Computed values

DFT-PBEsol run on cubic indium phosphide (F4̄3m), neutral P monovacancy, 32-atom cell finished: mean outward relaxation of the nearest neighbours around the defect = -0.251 angstrom, largest displacement of a host atom = 0.251 angstrom